| crystal | symmetry | case | theory | result |
|---|---|---|---|---|
| Ga4P2AsSb | I-4 | - | HSE06 | calculated lowest direct band-gap energy E_dir 1.496 eV |
| Mg₂Cd₂S₃Se | Pmm2, No. 25 | at 1 GPa | r2SCAN | calculated lowest direct band-gap energy E_dir 2.361 eV |
| PtHfS₄ | P3̄m1, No. 164 | -1% biaxial strain in the (0001) plane | HSE06+D3 | calculated lowest direct band-gap energy E_dir 2.253 eV; strain energy 2.787 meV atom⁻¹; average of the two in-plane principal stresses (tension taken as positive) -2.122 GPa |
| Sn₃Ti₂C₅ | R3m, No. 160 | - | HSE06 | calculated lowest direct band-gap energy E_dir 2.390 eV |